Relaxed structures from a DFT study of As on B's site next to As on B's site in BAs (F-43m)

They can include metastable forms and reference structures, such as a clean host or a free molecule. Learned potentials proposed many of the starting structures, and made any amorphous part.

A periodic cell (As130B126, charge +2), relaxed in HSEsol:
256
Lattice="-9.4922 9.4922 9.4922 9.4922 -9.4922 9.4922 9.4922 9.4922 -9.4922" pbc="T T T"
B 9.48 7.122 -7.108
As 8.3 5.937 -5.927
As 5.933 8.302 -5.932
As 10.68 8.3 -5.93
As 8.311 10.657 -5.939
B 7.124 11.83 -4.751
B 4.744 4.755 -4.745
B 9.493 4.754 -4.746
B 7.117 7.12 -4.744
B 9.499 9.48 -4.744
As 8.308 3.576 -3.557
As 13.064 3.574 -3.559
As 5.933 5.938 -3.56
As 10.68 5.936 -3.559
As 3.558 8.302 -3.558
As 8.305 8.302 -3.56
As 5.931 10.661 -3.559
B 4.737 2.398 -2.365
B 9.509 2.405 -2.373
B 14.239 2.376 -2.375
B 7.118 4.755 -2.371
B 11.871 4.754 -2.376
B 4.75 7.121 -2.377
B 9.489 7.118 -2.376
B 7.12 9.483 -2.37
B 4.744 11.85 -2.371
As 3.553 1.212 -1.18
As 13.058 1.189 -1.186
As 5.933 3.577 -1.18
As 10.689 3.577 -1.184
As 3.568 5.938 -1.195
As 8.305 5.937 -1.185
As 5.931 8.302 -1.185
As 10.674 8.302 -1.193
As 3.556 10.669 -1.183
As 8.31 10.658 -1.179
As 8.338 1.259 -1.139
As 5.926 13.008 -1.146
As 3.427 15.31 -1.055
B 9.501 0.01 0.014
B 18.977 0.004 0.003
B 2.366 2.386 0.007
B 7.116 2.41 0.028
B 11.862 2.375 -0.005
B 16.603 2.353 -0.019
B 14.233 4.742 -0.003
B 4.745 4.756 0.003
B 9.49 4.752 0.001
B 2.391 7.125 -0.019
B 7.115 7.119 0
B 11.85 7.113 -0.015
B 4.747 9.488 0.003
B 9.49 9.48 0.005
B 7.123 11.835 0.023
B 2.371 11.859 0.002
B 4.749 14.207 0.039
B 2.336 16.63 0.037
B 4.726 0.058 0.051
As 1.223 5.929 1.15
As 3.557 -1.18 1.202
As 8.328 -1.177 1.216
As 13.058 -1.19 1.191
As 15.424 1.149 1.155
As 1.187 1.185 1.186
As 5.937 1.224 1.222
As 10.686 1.194 1.197
As 3.565 3.565 1.188
As 8.308 3.581 1.204
As 13.05 3.55 1.18
As 5.932 5.937 1.191
As 10.675 5.933 1.184
As 3.562 8.305 1.187
As 8.299 8.301 1.186
As 1.183 10.677 1.189
As 5.933 10.661 1.2
As 3.552 13.028 1.213
As 1.163 15.424 1.209
B 14.218 2.302 2.315
B 0.05 7.121 2.323
B 4.745 -2.368 2.382
B 9.501 -2.378 2.386
B 14.241 -2.374 2.376
B 2.37 0.004 2.38
B 7.12 0.008 2.384
B 11.86 -0.012 2.375
B 16.609 -0.012 2.366
B 0 2.365 2.373
B 4.744 2.393 2.394
B 9.49 2.377 2.377
B 2.382 4.748 2.371
B 11.86 4.741 2.368
B 7.116 4.757 2.384
B 4.746 7.122 2.375
B 9.479 7.114 2.364
B 2.376 9.496 2.373
B 7.118 9.483 2.381
B 0.005 11.878 2.368
B 4.752 11.852 2.385
B -2.373 14.246 2.372
B 2.373 14.241 2.379
As -1.032 5.772 3.404
As 15.402 3.46 3.482
As 10.649 8.315 3.537
As 3.561 -3.559 3.564
As 8.3 -3.556 3.562
As 13.05 -3.555 3.56
As 5.936 -1.184 3.565
As 10.679 -1.192 3.566
As 3.57 1.181 3.564
As 8.307 1.191 3.567
As 13.044 1.166 3.555
As 1.221 3.529 3.554
As 5.933 3.571 3.571
As 10.677 3.557 3.564
As 3.564 5.934 3.56
As 8.302 5.937 3.565
As 13.037 5.935 3.559
As 1.198 8.304 3.56
As 5.932 8.304 3.565
As -1.186 10.705 3.558
As 3.564 10.676 3.566
As 8.298 10.683 3.558
As 1.187 13.06 3.563
B 4.753 -4.739 4.746
B 9.481 -4.735 4.749
B 2.376 -2.374 4.747
B 7.117 -2.372 4.748
B 11.865 -2.373 4.75
B 4.752 -0.003 4.75
B 9.484 -0.009 4.747
B 14.235 -0.009 4.745
B 11.842 2.343 4.742
B 7.117 2.377 4.749
B 14.136 4.609 4.653
B 9.489 4.745 4.746
B 2.38 7.122 4.747
B 7.117 7.12 4.748
B 11.825 7.124 4.721
As -2.345 7.195 4.717
B 4.748 9.492 4.75
B 9.481 9.5 4.745
B 0.052 9.555 4.732
B -2.372 11.887 4.745
B 2.396 11.891 4.741
B 2.392 2.353 4.754
B 0.047 4.693 4.769
B 4.746 4.751 4.751
As -3.191 5.238 5.564
As 8.294 -5.921 5.932
As 13.045 -5.915 5.932
As 5.935 -3.557 5.933
As 10.674 -3.555 5.933
As 3.571 -1.197 5.933
As 8.3 -1.189 5.933
As 1.218 1.149 5.933
As 5.933 1.189 5.933
As 10.665 1.169 5.932
As 13.011 3.516 5.939
As 3.563 3.559 5.933
As 8.303 3.56 5.933
As 1.201 5.932 5.932
As 5.932 5.935 5.93
As 10.665 5.936 5.937
As 3.564 8.307 5.935
As 8.3 8.308 5.929
As -3.565 10.719 5.938
As 1.227 10.723 5.939
As 5.932 10.681 5.932
As -1.11 3.46 5.955
As -1.009 8.516 6.117
As -4.625 7.017 6.998
B 9.471 -7.099 7.121
B 7.114 -4.741 7.119
B 11.862 -4.736 7.12
B 4.751 -2.377 7.118
B 9.489 -2.37 7.119
B 2.392 -0.022 7.12
B 7.115 -0.001 7.117
B 11.862 -0.004 7.118
B 0.058 2.302 7.139
B 4.748 2.376 7.118
B 9.48 2.36 7.113
B 2.376 4.742 7.124
B 11.826 4.715 7.116
B 7.119 4.753 7.112
B 4.746 7.115 7.113
B 9.483 7.124 7.119
B 2.383 9.498 7.12
B 7.115 9.489 7.113
B -2.281 4.609 7.221
B 0.041 7.115 7.16
B -2.357 9.598 7.175
As 5.932 -5.933 8.302
As 10.676 -5.927 8.3
As 3.562 -3.557 8.302
As 8.305 -3.558 8.301
As 5.93 -1.185 8.3
As 10.678 -1.187 8.303
As 3.559 1.189 8.299
As 8.298 1.184 8.301
As 10.652 3.536 8.313
As 1.193 3.55 8.307
As 5.932 3.574 8.293
As -1.186 5.935 8.32
As 3.562 5.935 8.303
As 8.301 5.934 8.304
As 1.218 8.316 8.338
As 5.932 8.295 8.294
As 10.663 8.312 8.308
As 8.301 10.673 8.295
As -3.453 8.46 8.457
B 9.494 -4.744 9.483
B 7.117 -2.37 9.484
B 4.745 0.006 9.482
B 9.492 0.004 9.489
B 2.378 2.375 9.495
B 7.124 2.398 9.469
B 0.005 4.741 9.497
B 9.486 4.749 9.492
B 4.748 4.754 9.486
B -2.348 7.124 9.532
B 2.388 7.113 9.507
B 7.117 7.118 9.488
B 4.745 9.47 9.473
As 8.31 -5.963 10.644
As 3.527 -1.177 10.647
As 5.926 1.231 10.638
As 5.933 -3.56 10.664
As 8.305 -1.188 10.667
As 1.176 1.194 10.672
As -1.191 3.557 10.68
As 3.557 3.577 10.668
As 8.301 3.568 10.677
As -3.564 5.936 10.692
As 1.188 5.933 10.682
As 5.932 5.936 10.677
As 8.303 8.3 10.677
B 7.096 -4.799 11.818
B 4.705 -2.377 11.824
B 7.133 0.063 11.813
B 4.745 2.405 11.849
B 2.359 0.01 11.857
B -0.005 2.377 11.867
B -2.373 4.745 11.868
B 2.372 4.752 11.867
As 5.748 -0.976 12.874
As 3.512 1.259 13.019
As 1.168 3.581 13.049
As 5.93 3.576 13.049
As -3.561 3.56 13.054
B 4.69 0.106 14.222
B -2.376 2.377 14.24
B 2.345 2.41 14.241
As 3.408 -1.032 15.318
As 1.15 1.224 15.42
B 2.321 0.058 16.631

A periodic cell (As130B126, charge +1, net moment 1 μB), relaxed in HSEsol:
256
Lattice="-9.4922 9.4922 9.4922 9.4922 -9.4922 9.4922 9.4922 9.4922 -9.4922" pbc="T T T"
As 8.31 8.306 -8.305
B 7.127 9.494 -7.127
As 5.949 8.305 -5.948
As 10.67 8.307 -5.943
B 7.132 7.121 -4.759
B 11.845 7.121 -4.762
B 4.775 9.496 -4.773
B 4.75 4.748 -4.75
B 9.489 4.762 -4.731
As 8.306 3.559 -3.56
As 5.957 5.928 -3.579
As 10.672 5.942 -3.555
As 3.609 8.301 -3.601
As 8.309 8.308 -3.564
As 5.942 10.681 -3.566
As 3.56 13.051 -3.559
As 13.06 3.572 -3.547
B 4.75 2.369 -2.371
B 9.489 2.387 -2.357
B 14.242 2.371 -2.369
B 2.389 4.731 -2.387
B 7.127 4.743 -2.376
B 11.852 4.747 -2.372
B 4.789 7.117 -2.401
B 9.489 7.124 -2.371
B 2.439 9.504 -2.434
B 7.126 9.496 -2.377
B 4.759 11.871 -2.379
B 2.377 14.241 -2.372
As 13.054 1.187 -1.178
As 5.957 3.54 -1.19
As 10.672 3.564 -1.177
As 15.418 3.556 -1.181
As 3.649 5.885 -1.234
As 8.308 5.932 -1.187
As 13.027 5.927 -1.191
As 5.947 8.306 -1.191
As 10.672 8.309 -1.187
As 3.582 10.683 -1.19
As 1.191 13.06 -1.184
As 1.178 17.796 -1.175
B 2.489 7.058 -0.061
B 0 -0.001 0.006
B 14.242 -0.001 0.004
B 2.382 2.364 -0.001
B 7.132 2.36 0.002
B 11.845 2.356 0.002
B 16.61 2.371 0
B 4.789 4.717 -0.002
B 9.489 4.748 0.006
B 14.175 4.697 -0.007
B 7.126 7.119 0
B 11.852 7.118 0
B 4.76 9.494 -0.001
B 9.49 9.493 0
B 2.439 11.927 -0.012
B 0.005 14.241 0.003
As 0.1 9.25 0.243
As 1.381 5.735 1.025
As 3.562 -1.187 1.187
As 8.31 -1.187 1.187
As 13.054 -1.187 1.187
As 1.191 1.184 1.186
As 5.949 1.17 1.187
As 10.67 1.175 1.189
As 15.425 1.186 1.188
As 3.61 3.518 1.182
As 13.015 3.531 1.189
As -1.186 3.551 1.188
As 8.309 3.555 1.189
As 5.947 5.928 1.187
As 10.672 5.932 1.19
As 3.574 8.306 1.187
As 8.309 8.306 1.187
As 5.947 10.683 1.187
As -1.186 13.06 1.186
As 3.609 13.094 1.192
As 1.191 15.427 1.188
As 1.381 10.877 1.349
As 0.1 7.362 2.131
B 4.75 -2.37 2.372
B 9.493 -2.367 2.373
B 14.242 -2.372 2.37
B 2.373 -0.001 2.37
B 7.127 -0.009 2.375
B 11.866 -0.003 2.373
B 4.776 2.346 2.377
B 0.005 2.37 2.371
B 9.491 2.367 2.376
B 14.227 2.365 2.369
B 2.439 4.684 2.386
B 7.126 4.742 2.377
B 11.85 4.737 2.375
B 4.76 7.118 2.375
B 9.49 7.119 2.374
B 7.126 9.493 2.374
B 2.489 9.554 2.435
B -0.001 11.913 2.411
B 4.789 11.894 2.376
B -2.374 14.24 2.374
B 2.382 14.247 2.375
B 0 16.612 2.368
As 3.562 -3.551 3.561
As 8.312 -3.554 3.558
As 5.933 -1.186 3.559
As 10.683 -1.188 3.557
As -1.186 1.187 3.556
As 3.56 1.183 3.554
As 8.306 1.182 3.561
As 13.052 1.181 3.556
As 1.191 3.552 3.558
As 5.942 3.553 3.562
As 10.672 3.554 3.563
As 15.411 3.55 3.557
As -1.244 5.885 3.607
As 3.582 5.929 3.564
As 8.309 5.932 3.561
As 13.026 5.924 3.569
As 5.947 8.306 3.565
As 10.672 8.303 3.561
As -1.195 10.676 3.557
As 3.649 10.726 3.608
As 1.196 13.082 3.593
As -1.181 15.427 3.554
As 1.381 8.467 3.758
B 4.75 -4.742 4.745
B 7.118 -2.374 4.745
B 11.874 -2.375 4.737
B -0.002 0.002 4.741
B 4.735 -0.004 4.739
B 9.497 -0.002 4.743
B -2.369 2.377 4.741
B 2.377 2.371 4.746
B 11.869 2.372 4.744
B 9.491 4.747 4.746
B 14.233 4.748 4.745
B 9.489 9.487 4.745
B -2.38 11.865 4.746
B 7.123 2.367 4.75
B 0.008 4.738 4.754
B 4.759 4.74 4.752
B -2.396 7.134 4.762
B 2.439 7.107 4.809
B 7.126 7.115 4.751
B 11.85 7.117 4.755
B -0.001 9.53 4.795
B 4.789 9.495 4.775
B 2.389 11.88 4.761
As 8.306 -5.932 5.934
As 5.926 -3.554 5.93
As 10.688 -3.593 5.902
As 3.523 -1.184 5.904
As 8.307 -1.186 5.924
As 1.18 1.189 5.928
As 5.919 1.183 5.924
As 10.683 1.184 5.925
As -1.184 3.556 5.937
As 3.56 3.56 5.932
As 8.308 3.563 5.93
As -3.573 5.936 5.942
As 1.191 5.935 5.941
As 5.942 5.93 5.94
As 10.672 5.93 5.939
As -1.186 8.305 5.942
As 8.309 8.304 5.937
As -3.567 10.673 5.936
As 3.61 8.311 5.975
As 1.196 10.712 5.964
As 5.957 10.683 5.953
B 7.112 -4.746 7.12
B 4.683 -2.38 7.07
B 9.491 -2.411 7.071
B 2.358 0.002 7.111
B 7.096 -0.015 7.104
B -0.001 2.372 7.12
B 4.741 2.371 7.121
B 9.5 2.381 7.112
B 2.377 4.747 7.122
B 7.123 4.742 7.126
B -2.369 4.752 7.116
B -4.757 7.123 7.128
B 0.005 7.121 7.123
B 4.776 7.115 7.147
B 9.491 7.117 7.125
B -2.374 9.493 7.122
B 2.382 9.494 7.129
B 7.132 9.49 7.133
As 10.873 -1.348 8.108
As 5.836 -1.188 8.234
As 8.312 -8.308 8.312
As 10.688 -5.963 8.273
As 8.297 -3.556 8.309
As -1.183 1.187 8.305
As 3.534 1.195 8.297
As 8.248 1.234 8.258
As -3.55 3.566 8.304
As 1.18 3.565 8.304
As 5.919 3.569 8.309
As -5.932 5.936 8.312
As -1.186 5.937 8.305
As 3.56 5.938 8.31
As 8.306 5.932 8.31
As -3.559 8.305 8.307
As 1.191 8.307 8.309
As 5.949 8.306 8.322
As -5.93 10.671 8.305
As -1.181 10.673 8.308
B 6.888 -2.475 9.391
B 9.491 -4.794 9.455
B 4.709 0.009 9.484
B -2.366 2.377 9.489
B 2.358 2.382 9.491
B 7.096 2.389 9.507
B -4.717 4.773 9.489
B -0.002 4.752 9.49
B 4.735 4.754 9.497
B -7.119 7.12 9.496
B -2.365 7.128 9.491
B 2.373 7.123 9.494
B 7.127 7.118 9.501
B -4.742 9.489 9.494
B 0 9.486 9.493
As 5.836 -3.632 10.678
As 3.54 -1.187 10.679
As 7.588 -1.187 10.679
As 1.179 1.187 10.676
As 5.836 1.259 10.68
As -1.184 3.564 10.677
As 3.523 3.588 10.677
As -3.543 5.949 10.68
As 1.178 5.944 10.678
As 5.933 5.933 10.679
B 7.096 -4.762 11.851
B 4.709 -2.382 11.875
B 2.36 0.001 11.867
B -0.003 2.371 11.86
B 4.683 2.423 11.873
B -2.36 4.759 11.864
B 2.353 4.763 11.864
B 6.889 0.102 11.967
As 1.18 3.555 13.043
As 5.926 3.563 13.047
As 3.562 5.932 13.044
As 5.836 -1.185 13.124
As -1.184 1.187 13.053
As 3.535 1.192 13.057
As -3.535 3.579 13.056
B -2.365 2.376 14.242
B 2.359 2.373 14.238
B -0.004 4.732 14.223
B 4.683 0.007 14.288
As 1.18 1.177 15.421
As 3.567 3.548 15.413
As 3.523 -1.189 15.454
B 2.353 -0.002 16.629
B -0.004 2.357 16.597

A periodic cell (As130B126), relaxed in HSEsol:
256
Lattice="-9.4922 9.4922 9.4922 9.4922 -9.4922 9.4922 9.4922 9.4922 -9.4922" pbc="T T T"
B 9.486 9.492 -9.483
As 8.306 8.306 -8.301
As 10.668 8.307 -5.942
B 7.13 7.12 -4.76
B 11.844 7.121 -4.761
B 4.767 9.494 -4.767
B 9.486 4.758 -4.735
As 8.303 3.558 -3.56
As 5.954 5.928 -3.58
As 10.668 5.94 -3.558
As 3.598 8.302 -3.593
As 8.305 8.308 -3.564
As 5.937 10.681 -3.565
As 3.558 13.052 -3.559
As 13.056 3.571 -3.549
B 4.747 2.372 -2.369
B 9.486 2.388 -2.357
B 7.124 4.744 -2.376
B 11.848 4.749 -2.375
B 4.786 7.116 -2.404
B 9.487 7.124 -2.372
B 2.425 9.499 -2.421
B 7.122 9.496 -2.377
B 4.753 11.87 -2.377
B 2.372 14.239 -2.371
As 1.347 8.176 -1.339
As 13.05 1.187 -1.178
As 5.952 3.543 -1.189
As 10.67 3.564 -1.177
As 15.412 3.553 -1.183
As 3.643 5.892 -1.236
As 8.305 5.933 -1.187
As 13.025 5.926 -1.193
As 5.942 8.306 -1.191
As 10.67 8.308 -1.187
As 3.575 10.682 -1.189
As 1.187 13.056 -1.184
As 3.554 15.427 -1.179
As 1.171 17.797 -1.171
B 2.485 7.062 -0.063
B 14.24 -0.001 0.005
B 2.379 2.365 -0.001
B 7.129 2.361 0.002
B 11.836 2.351 0.003
B 16.607 2.372 0
B 4.783 4.721 -0.003
B 9.487 4.749 0.006
B 14.155 4.678 -0.014
B 7.123 7.12 -0.001
B 11.852 7.119 0
B 4.755 9.493 0
B 9.487 9.493 0
B 2.425 11.914 -0.007
B 0.002 14.24 0.002
B 2.368 16.612 0.006
As -0.039 9.204 0.288
As 1.405 5.718 1.019
As 3.558 -1.187 1.187
As 13.051 -1.187 1.187
As 1.186 1.185 1.186
As 5.949 1.167 1.187
As 10.663 1.171 1.188
As 15.421 1.187 1.189
As 3.613 3.512 1.184
As 13.005 3.523 1.189
As 8.306 3.555 1.189
As 5.943 5.929 1.186
As 10.67 5.932 1.189
As 3.569 8.303 1.189
As 8.306 8.307 1.186
As 5.942 10.684 1.187
As 3.598 13.085 1.191
As 1.187 15.426 1.189
As 1.347 10.831 1.317
As 0.166 7.359 2.134
B 4.747 -2.37 2.373
B 9.49 -2.369 2.373
B 2.369 -0.001 2.369
B 7.126 -0.011 2.375
B 11.86 -0.005 2.373
B 16.614 0.002 2.368
B 4.778 2.341 2.376
B 0.001 2.372 2.371
B 9.486 2.366 2.376
B 14.22 2.363 2.372
B 2.446 4.673 2.387
B 7.123 4.743 2.375
B 11.845 4.735 2.376
B 4.758 7.117 2.375
B 9.487 7.12 2.372
B 7.123 9.493 2.373
B 2.485 9.556 2.43
B 0.005 11.906 2.402
B 4.786 11.897 2.376
B 2.379 14.246 2.376
B -0.002 16.611 2.369
As 15.435 -1.186 3.547
As -1.195 10.68 3.549
As 3.56 -3.552 3.561
As 8.308 -3.552 3.56
As 5.93 -1.186 3.561
As 10.679 -1.189 3.559
As -1.189 1.189 3.557
As 3.556 1.182 3.553
As 8.304 1.181 3.561
As 13.046 1.179 3.558
As 1.185 3.554 3.559
As 5.941 3.553 3.561
As 10.668 3.554 3.563
As 15.408 3.551 3.553
As -1.252 5.898 3.595
As 3.581 5.926 3.567
As 8.306 5.935 3.558
As 13.022 5.926 3.567
As 5.943 8.306 3.564
As 10.67 8.303 3.56
As 3.643 10.729 3.6
As 1.192 13.077 3.585
As -1.184 15.425 3.553
As 1.405 8.474 3.775
B 4.748 -4.74 4.747
B 7.117 -2.371 4.748
B 11.871 -2.376 4.739
B -0.004 0.003 4.741
B 4.729 -0.003 4.736
B 9.494 -0.002 4.745
B -2.375 2.378 4.741
B 2.372 2.372 4.744
B 7.119 2.369 4.748
B 11.864 2.371 4.746
B 14.23 4.749 4.744
B 9.486 4.75 4.743
B 7.123 7.117 4.749
B 9.487 9.487 4.744
B -2.38 11.863 4.747
B -0.005 4.74 4.752
B 4.758 4.74 4.753
B -2.405 7.139 4.763
B 2.446 7.106 4.819
B 11.845 7.117 4.757
B -0.001 9.529 4.791
B 4.783 9.496 4.772
B 2.385 11.881 4.759
As 8.303 -5.932 5.934
As 5.925 -3.552 5.935
As 10.684 -3.585 5.908
As 3.525 -1.186 5.909
As 8.305 -1.183 5.93
As 1.178 1.189 5.929
As 5.913 1.186 5.918
As 10.679 1.185 5.929
As -1.186 3.556 5.937
As 3.556 3.561 5.932
As 8.305 3.567 5.926
As -3.577 5.94 5.942
As 1.185 5.933 5.938
As 5.941 5.932 5.939
As 10.668 5.93 5.939
As -1.19 8.305 5.939
As 8.306 8.304 5.937
As -3.572 10.676 5.939
As 5.952 10.681 5.949
As 3.613 8.309 5.98
As 1.192 10.712 5.962
B 11.878 -4.758 7.104
B 7.112 -4.746 7.122
B 4.691 -2.372 7.081
B 9.498 -2.401 7.079
B 2.357 0.002 7.112
B 7.091 0 7.095
B -0.006 2.371 7.121
B 4.737 2.374 7.119
B 9.493 2.387 7.106
B 2.372 4.749 7.121
B 7.119 4.745 7.124
B -2.375 4.752 7.115
B -4.765 7.121 7.13
B 0.001 7.122 7.121
B 9.486 7.117 7.127
B -2.377 9.493 7.12
B 2.379 9.494 7.128
B 7.129 9.491 7.132
B 4.747 11.862 7.121
B 4.778 7.116 7.151
As 5.856 -1.178 8.241
As 8.236 1.248 8.244
As 8.307 -8.307 8.312
As 10.684 -5.961 8.273
As 8.297 -3.549 8.305
As -1.186 1.187 8.306
As 3.537 1.193 8.299
As -3.555 3.566 8.303
As 1.178 3.564 8.304
As 5.913 3.575 8.306
As -1.189 5.936 8.304
As 3.556 5.94 8.31
As 8.304 5.931 8.311
As -3.563 8.304 8.305
As 1.186 8.307 8.308
As 5.949 8.306 8.325
As -5.934 10.671 8.306
As -1.185 10.673 8.307
B 6.905 -2.461 9.372
B 9.492 -4.791 9.455
B 4.717 0.008 9.485
B -2.37 2.377 9.489
B 2.357 2.38 9.49
B 7.091 2.398 9.492
B -4.726 4.768 9.491
B -0.004 4.752 9.49
B 4.729 4.756 9.496
B -2.37 7.125 9.491
B 2.369 7.124 9.493
B 7.126 7.118 9.504
B -4.745 9.488 9.493
B -0.006 9.484 9.493
As 8.302 -5.938 10.68
As 5.823 -3.645 10.655
As 3.542 -1.187 10.679
As 1.178 1.187 10.677
As 5.856 1.252 10.671
As -1.187 3.564 10.677
As 3.525 3.584 10.678
As 8.305 3.563 10.675
As -3.549 5.946 10.679
As 1.176 5.942 10.678
As 5.93 5.932 10.679
As -1.186 8.302 10.679
As 7.477 -1.47 10.963
B 7.087 -4.762 11.846
B 4.709 -2.381 11.874
B 2.36 0.001 11.866
B -0.005 2.372 11.861
B 4.691 2.412 11.865
B 7.117 4.744 11.864
B -2.362 4.76 11.865
B 2.352 4.761 11.864
B 4.747 7.119 11.863
B 6.905 0.12 11.954
As 1.176 3.559 13.045
As 5.925 3.558 13.045
As 3.56 5.932 13.045
As 5.823 -1.162 13.138
As -1.187 1.188 13.052
As 3.533 1.193 13.058
As -3.538 3.581 13.056
B -2.368 2.377 14.241
B 2.356 2.375 14.236
B -0.006 4.736 14.226
B 4.748 4.746 14.232
B 4.663 0.014 14.307
As 1.177 1.178 15.421
As 3.564 3.549 15.413
As 3.512 -1.188 15.462
B 2.344 -0.003 16.634
B -0.006 2.357 16.597
